Simulation summary

[scattering in proportion to the density of states in r2SCAN with spin-orbit coupling] sulvanite-type copper tantalum telluride, temperature: 300, doping: 20: n-type Seebeck coefficient S (n = 10²⁰ cm⁻³, T = 300 K, scattering rate ∝ DOS) = -187 μV K⁻¹, S (p = 10²⁰ cm⁻³, T = 300 K, τ⁻¹ ∝ DOS) = 56 μV K⁻¹
[scattering in proportion to the density of states in r2SCAN with spin-orbit coupling] SrAgP [P63/mmc], temperature: 300, doping: 20: n-type Seebeck coefficient S (n = 10²⁰ cm⁻³, T = 300 K, scattering rate ∝ DOS) = -7 μV K⁻¹, S (p = 10²⁰ cm⁻³, T = 300 K, τ⁻¹ ∝ DOS) = 29 μV K⁻¹